{"compound": "La + Bi system (two neutral atoms in free space)", "system": "lowest electronic state found, relative to the separated-atom limit", "method": "scalar-relativistic MP2", "remark": "not checked against measurements", "energy relative to the separated atoms at R = 0.45 Å [eV]": 6868.9, "energy relative to the separated atoms at R = 0.5 Å [eV]": 4995.9, "energy relative to the separated atoms at R = 0.6 Å [eV]": 2748.8, "energy relative to the separated atoms at R = 0.7 Å [eV]": 1595.9, "energy relative to the separated atoms at R = 0.8 Å [eV]": 982.3, "energy relative to the separated atoms at R = 0.9 Å [eV]": 619.8}
{"compound": "Xe + Ta system (two neutral atoms in free space)", "system": "lowest electronic state found, relative to the separated-atom limit", "method": "scalar-relativistic PBE0", "remark": "not checked against measurements; lacks spin-orbit coupling, which matters here", "energy relative to the separated atoms at R = 1.2 Å [eV]": 140.0, "energy relative to the separated atoms at R = 1.3 Å [eV]": 96.15, "energy relative to the separated atoms at R = 1.4 Å [eV]": 66.29, "energy relative to the separated atoms at R = 1.5 Å [eV]": 45.43, "energy relative to the separated atoms at R = 1.6 Å [eV]": 31.21, "energy relative to the separated atoms at R = 1.8 Å [eV]": 14.85}
{"compound": "B + N system (two neutral atoms in free space)", "system": "lowest electronic state found, relative to the separated-atom limit", "method": "scalar-relativistic Hartree-Fock", "remark": "not checked against measurements", "energy relative to the separated atoms at R = 0.6 Å [eV]": 68.89, "energy relative to the separated atoms at R = 0.7 Å [eV]": 37.58, "energy relative to the separated atoms at R = 0.8 Å [eV]": 18.74, "energy relative to the separated atoms at R = 0.9 Å [eV]": 7.983, "energy relative to the separated atoms at R = 1 Å [eV]": 2.199, "energy relative to the separated atoms at R = 1.1 Å [eV]": -0.556}
{"compound": "Rb + Au system (two neutral atoms in free space)", "system": "lowest electronic state found, relative to the separated-atom limit", "method": "scalar-relativistic CCSD(T)", "remark": "not checked against measurements", "energy relative to the separated atoms at R = 0.5 Å [eV]": 3430.6, "energy relative to the separated atoms at R = 0.6 Å [eV]": 1839.5, "energy relative to the separated atoms at R = 0.7 Å [eV]": 1070.6, "energy relative to the separated atoms at R = 0.8 Å [eV]": 648.6, "energy relative to the separated atoms at R = 0.9 Å [eV]": 397.7, "energy relative to the separated atoms at R = 1 Å [eV]": 246.9}